Calculated properties

Within r²SCAN, Ca2Zn3 (P-3m1) is found to have a phonon-limited resistivity at 300 K of 16.2 μΩ cm. B1 Ba1 Ir2 P1 (I4mm) was studied in PBEsol, where its phonon-limited resistivity at 300 K equals 29.3 μΩ cm.